Computed values

At the hybrid DFT (HSE06) level, Ra2BiTaO6 [R-3] shows a calculated bandgap energy of 3.78 eV.
According to DFT (PBE), Na3 Nb1 Se4 [Pmn2_1, no. 31] has a calculated bandgap energy of 2.10 eV.
According to r2SCAN+U, F6 Fe1 Mg1 [Cmmm, no. 65] has a calculated bandgap energy of 0.14 eV.
According to DFT (r2SCAN), F6 Ir1 Rb2 [P-3m1, no. 164] has a calculated bandgap energy of 0.55 eV.
At the hybrid DFT (HSE06) level, As1 Na2 Rb1 [Fm-3m, no. 225] shows a calculated bandgap energy of 1.15 eV.
According to DFT (r2SCAN), F3 Hf2 O4 Tl3 [I4/mmm, no. 139] has a calculated bandgap energy of 3.14 eV.
At the HSEsol level, Ag1 Al1 P2 Se6 [C2, no. 5] shows a calculated bandgap energy of 2.09 eV. When Ag1 Al1 P2 Se6 (monoclinic) is measured, the band gap is 2.42 eV.
At the r2SCAN+U level, Na1 O6 Ti1 V2 [C2/m, no. 12] shows a calculated bandgap energy of 0.66 eV.